DFT results

compound & case & theory & remark & log10 of the net turnover frequency in s⁻¹ at 150 °C, neglecting competing reactions & log10 of the net turnover frequency in s⁻¹ at 250 °C, neglecting competing reactions & log10 of the net turnover frequency in s⁻¹ at 350 °C, neglecting competing reactions & log10 of the net turnover frequency in s⁻¹ at 450 °C, neglecting competing reactions \\
\hline
amorphous Al$_{2}$O$_{3}$ with 7.2 OH/nm² & reaction O-H* + Ru(cymene)(chd) → O-Ru(chd)(cymene·H)* (Ru(cymene)(chd) = (1,3-cyclohexadiene)(p-cymene)ruthenium), 10 Pa gas pressure, 1.11 nm² cell & transition-state theory on HSE06-D3(BJ)//r2SCAN+rVV10 & r2SCAN+rVV10 missed its lab check on sticking probabilities; a lower path may exist; an approximate top, which may be no true saddle; crowded by its periodic images; includes a surface proton's move; one patch of a glass that a learned potential made; the product can fall back, so it assumes a further step that takes 1 s; the slab has a lower form & -18.6 & -17.2 & -16.9 & -16.8 \\